Calculations on cubic Sr2Si in Fm-3m with DFT (r2SCAN) yield a mass per unit volume of 3.04 g/cc, an E_hull (compound itself excluded from the hull) of 6 meV atom⁻¹ and a cohesive energy of 3.21 eV atom⁻¹.
With r2SCAN+rVV10, we obtain for RbGeBr3 in R3m a mass per unit volume of 3.93 g/cc, an E_hull (compound itself excluded from the hull) of 20 meV atom⁻¹ and a cohesive energy of 3.04 eV atom⁻¹.
Calculations on Al₃Fe₂NaO₉ in P3̄ with DFT (r2SCAN) yield a mass per unit volume of 4.16 g/cc, an E_hull (compound itself excluded from the hull) of 39 meV atom⁻¹ and a cohesive energy of 5.51 eV atom⁻¹.
When BaFe2O4 (hexagonal, P63/mmc) is measured, the density is 4.78 g/cm³ (298 K, X-ray). Calculations on barium monoferrite in I4̄ with DFT-PBE yield a mass per unit volume of 4.25 g/cc, an E_hull (compound itself excluded from the hull) of 36 meV atom⁻¹ and a cohesive energy of 5.28 eV atom⁻¹.
With DFT (r2SCAN), we obtain for SnLaLiP₂ in R3m a mass per unit volume of 4.18 g/cc and a cohesive energy of 3.99 eV atom⁻¹.
With r2SCAN+rVV10, we obtain for MgTl₆O₄ in R3 a mass per unit volume of 9.47 g/cc, an E_hull (compound itself excluded from the hull) of 113 meV atom⁻¹ and a cohesive energy of 3.48 eV atom⁻¹.
Calculations on ZnS2O7 in C2 with DFT-PBE yield a mass per unit volume of 3.17 g/cc, an E_hull (compound itself excluded from the hull) of 35 meV atom⁻¹ and a cohesive energy of 4.16 eV atom⁻¹.
With DFT (r2SCAN), we obtain for MgBeH4 in Cmcm a mass per unit volume of 1.16 g/cc, an E_hull (compound itself excluded from the hull) of 12 meV atom⁻¹ and a cohesive energy of 2.64 eV atom⁻¹.